[HSE06] Cd2 S2 Se1 Sn1 in P3m1, #156, neutral point defect V_Sn, 24-atom supercell: calculated occupied-unoccupied gap = 0.000 eV
[HSE06] As3 Ga6 N1 P2 in Pm, #6, point defect Zn_Ga (site 6 of 6), 1-in-12 replacement: calculated occupied-unoccupied gap = 0.000 eV
[HSE06] Cu1 F6 Ge1 in P-1, #2, neutral point defect Cu_Ge, 32-atom supercell: calculated occupied-unoccupied gap = 0.614 eV, cell spin magnetic moment = 7 μB, max. atomic spin moment m_s = 1.322 μB
[PBEsol] Ba3SiO5 in I4/mcm, Re substituting for Si, 1 in 4: calculated occupied-unoccupied gap = 0.408 eV
[PBEsol] Cd1 Ga1 Sb1 Te1 in R3m, #160, point defect Sn_Ga, 1-in-7 replacement: calculated occupied-unoccupied gap = 0.000 eV
[LDA] O6 Ru2 Sr1 in P-31m, #162, point defect Mg_Ru, Mg doping level: 25%: calculated occupied-unoccupied gap = 0.000 eV
[DD-r2SCANH] ZrBr2I2 in P-1, Ta substituting for Zr, 1 in 6: calculated occupied-unoccupied gap = 2.477 eV, cell spin magnetic moment = 1 μB, max. atomic spin moment m_s = 0.744 μB
[PBEsol] Bi2S3O12 in C2/c, P substituting for O (site 3 of 6), 1 in 24: calculated occupied-unoccupied gap = 1.189 eV
[CAM-B3LYP] F5 Li2 Mo1 O1 in Cm, #8: calculated occupied-unoccupied gap = 6.865 eV
[HSE12s] reidite (ZrSiO4) in I41/a, Ir substituting for Zr, 1 in 8: calculated occupied-unoccupied gap = 2.438 eV, cell spin magnetic moment = 1 μB, max. atomic spin moment m_s = 0.619 μB
[HSE06] MgB7 in Imma, Ba substituting for Mg (12-fold site), 1 in 4 (remark: doubtful: the k-points may have missed a band edge, or a crossing of bands): calculated occupied-unoccupied gap = 0.194 eV
[HSE06] Al5 As3 Ga1 Sb3 in Pm, #6, neutral point defect V_Sb (site 3 of 3), 24-atom supercell: calculated occupied-unoccupied gap = 0.000 eV
[HSE03] Cu1 O3 Si1 in Pmma, #51 (remark: not the ground state): calculated occupied-unoccupied gap = 3.471 eV, max. atomic spin moment m_s = 0.749 μB
[HSE06] O5 V1 Y2 in C2/c, #15: calculated occupied-unoccupied gap = 2.779 eV, max. atomic spin moment m_s = 0.769 μB
[r²SCAN] Pb5 S2 Se1 Te2 in Imm2, #44, point defect Br_S (site 1 of 2), Br doping level: 10%: calculated occupied-unoccupied gap = 0.000 eV
[HSE06] Al1 Cr1 La3 S7 in P63, #173, point defect Se_S (site 1 of 3), 1-in-14 replacement: calculated occupied-unoccupied gap = 1.775 eV, cell spin magnetic moment = 8 μB, max. atomic spin moment m_s = 3.606 μB
[mTASK] S2 Ti1 in I41/amd, #141, point defect Ag_Ti, 1-in-8 replacement: calculated occupied-unoccupied gap = 0.000 eV
[PBEsol] YSc3Al2N6 in P2/m, neutral Y-on-Sc antisite (site 2 of 2), 24-atom cell: calculated occupied-unoccupied gap = 0.171 eV
[r2SCAN+rVV10] theta-Al2O3, point defect Re_Al (4-fold site), Re doping level: 4.17%: calculated occupied-unoccupied gap = 1.785 eV
[LDA] F7 H1 K2 Ti1 in P21/m, #11, point defect S_F (site 2 of 5), 1-in-28 replacement: calculated occupied-unoccupied gap = 0.558 eV
[HSE06] Ba1 O3 Sn2 in Pnna, #52, neutral point defect V_Sn, 24-atom supercell: calculated occupied-unoccupied gap = 0.000 eV
[PBEsol] Ca1 Cu1 Sc1 Se3 in Cmcm, #63, point defect Ni_Cu, 1-in-6 replacement: calculated occupied-unoccupied gap = 0.000 eV
[HSE12] SrZnSbF in P4/nmm, neutral Zn interstitial, 32-atom cell: calculated occupied-unoccupied gap = 0.000 eV, max. atomic spin moment m_s = 0.000 μB
[PBEsol] K2PbO3 in Cmc21, N substituting for O (next to 2 Pb), 1 in 18: calculated occupied-unoccupied gap = 0.528 eV
[HSE06] KFeAgF6 in C2: calculated occupied-unoccupied gap = 2.975 eV, max. atomic spin moment m_s = 4.203 μB
[r2SCAN+D3(BJ)] zinc-blende InSb: calculated occupied-unoccupied gap = 0.128 eV
[r2SCAN+D3(BJ)] Mo1 S1 Se1 in Pnnm, #58, point defect Cl_Se, 1-in-8 replacement: calculated occupied-unoccupied gap = 0.000 eV
[SOGGA] Al3 N2 P1 in Cm, #8, neutral point defect V_N (site 4 of 4), 36-atom supercell: calculated occupied-unoccupied gap = 0.000 eV
[B3LYP] Ba1 Ir1 O6 Pt1 in P312, #149, neutral point defect Ba_i, 27-atom supercell (remark: doubtful: the run may have ended in a false, metastable or unconverged electronic or spin state): calculated occupied-unoccupied gap = 0.000 eV
[DD-RSH-CAM] Ca2SnO4 in Pbam, Y substituting for Sn, 1 in 4 (remark: doubtful: the step to a band edge, which was taken from another method's bands, may not hold here): calculated occupied-unoccupied gap = 1.995 eV
[PBEsol] hexagonal perovskite Ba3CaRu2O9, point defect Cl_O (next to 1 Ru), 1-in-18 replacement (remark: not the ground state): calculated occupied-unoccupied gap = 0.000 eV
[LDA] ZB GaAs, point defect Sb_Ga, Sb doping level: 6.25%: calculated occupied-unoccupied gap = 0.000 eV